B2 W0.5Mo0.5 | LDA (VWN) (remark: doubtful: it includes the strain energy of another functional's geometry) | E − E(Cmm2) -7.19 meV atom⁻¹